{"compound": "hexagonal-diamond Ge", "system": "+2% [1-100] uniaxial strain, lateral dimensions fixed", "method": "LDA", "strain energy per atom [meV atom⁻¹]": 3.730, "uniaxial stress σ (positive in tension) [GPa]": 2.515}
{"compound": "LaGdLu2Co4Si4", "space_group": "Imm2", "method": "HSE06", "remark": "doubtful: it relaxed to a cell whose proportions differ from the given one's by over 8%", "volume per atom [Å³/atom]": 18}
{"compound": "Ca3Fe2PbO9", "space_group": "No. 164", "method": "PBEsol+DMFT", "calculated band gap E_g [eV]": 0.0}
{"compound": "CaAg2Ge2", "space_group": "No. 139", "method": "r²SCAN", "DOS near E_F (about ±0.2 eV) [states/eV per atom]": 0.282, "free-carrier plasma energy averaged over all directions [eV]": 5.393, "bare in-plane plasma frequency ω_p,ab [eV]": 4.936, "Drude ħω_p (c-axis component) [eV]": 6.208, "bulk resistivity × MFP, directional mean [10⁻¹⁶ Ω m²]": 15.79, "ρλ perpendicular to the c-axis [10⁻¹⁶ Ω m²]": 18.76}
{"compound": "Ti4SiC3", "space_group": "No. 221", "method": "PET-MAD-S 1.6 (machine-learned potential)", "transverse acoustic velocity v_T in polycrystalline form [km/s]": 5.894, "Debye temperature Θ_D from the average sound velocity [K]": 852.2}
{"compound": "RbFeO6Cl", "space_group": "No. 149", "method": "r²SCAN", "net spin moment [μB per atom]": 0.2}
{"compound": "SrCdO2", "space_group": "No. 152", "system": "same cell size and shape as SrZnO2", "method": "r2SCAN+D4", "softest optical mode frequency at q = 0 (negative if unstable) [1/cm]": -81.61, "average electronic part of the relative permittivity": 4.185, "direction-averaged n(0)": 2.046, "refractive index difference n_e − n_o": -0.008}
{"compound": "TiIrRhPt", "space_group": "Pmmm", "system": "+3% uniaxial strain along [100]", "method": "LDA", "DOS near E_F (about ±0.2 eV) [states/eV per atom]": 0.551, "average electron speed at the Fermi level [10⁵ m/s]": 4.922}
{"compound": "InAl2N3", "space_group": "Imm2", "system": "+3.6% biaxial strain in the (001) plane", "method": "r²SCAN", "a-axis length [Å]": 3.327, "cell parameter along the b axis [Å]": 10.07, "c-axis lattice parameter [Å]": 4.379, "density [g/cm3]": 4.774, "mean distance to the closest neighbouring atom [Å]": 1.948, "shortest bond length from Al to its first coordination sphere [Å]": 1.906}
{"compound": "YSc2InN4", "space_group": "No. 47", "method": "mBJ", "electron effective mass [m_e]": 0.44}
{"compound": "Ag2In2SeSTe2", "space_group": "No. 5", "method": "r2SCAN0", "calculated band gap E_g [eV]": 2.0}
{"compound": "10H-ZnS", "system": "(11-20)-plane biaxial strain: -0.75%", "experiment": "unstrained ZnS (phase not stated): band gap 3.54 eV (300 K, direct)", "method": "PBEsol", "calculated band gap E_g [eV]": 2.1}
{"compound": "SrCuAgGeS3Se", "space_group": "No. 1", "method": "PET-OMAD-S (machine-learned potential)", "volume per atom [Å³/atom]": 21}
{"compound": "Pb2Ge3C", "space_group": "No. 44", "method": "AM05", "formation energy from the elements [eV per atom]": 0.5}
{"compound": "Cd2HgZnSe4", "space_group": "No. 8", "method": "HSE06", "volume per atom [Å³/atom]": 28}
{"compound": "Cs2CdS2", "space_group": "No. 72", "system": "(010)-plane biaxial strain: +1.6%", "method": "r²SCAN", "volume per atom [Å³/atom]": 36}
{"compound": "HfMo2VC4", "space_group": "No. 123", "method": "r2SCAN+SOC", "formation energy from the elements [eV per atom]": -0.3}
{"compound": "Cu2SiS3", "space_group": "Cmc21", "method": "r²SCAN", "volume per atom [Å³/atom]": 17}
{"compound": "Cd3Zn3O2Te4", "space_group": "Cm", "method": "r2SCAN+D3(BJ)", "remark": "doubtful: it includes the strain energy of another functional's geometry", "formation energy from the elements [eV per atom]": -0.6}
{"compound": "MgHgZn3Se5", "space_group": "No. 160", "method": "PET-MAD-S 1.6 (machine-learned potential)", "bulk modulus K [GPa]": 54}
{"compound": "TiPS", "space_group": "No. 71", "method": "r²SCAN", "softest optical mode frequency at q = 0 (negative if unstable) [1/cm]": 165.5}
{"compound": "η-AuSn4", "space_group": "No. 68", "system": "(010)-plane biaxial strain: -1.6%", "method": "PBEsol", "DOS near E_F (about ±0.2 eV) [states/eV per atom]": 0.426, "average in-plane stress (tensile positive) [GPa]": -1.351}
{"compound": "RbCu3TeSe", "space_group": "No. 156", "method": "PBEsol", "C13 [GPa]": 13.53, "C33 [GPa]": 18.86, "C44 [GPa]": 16.53, "VRH Poisson's ratio": 0.271, "longitudinal wave velocity of the polycrystalline aggregate [km/s]": 2.578, "transverse acoustic velocity v_T in polycrystalline form [km/s]": 1.446}
{"compound": "Ge5C", "space_group": "No. 4", "system": "uniaxial strain ε = +3% along [010]", "method": "MS2", "DOS near E_F (about ±0.4 eV) [states/eV per atom]": 0.217}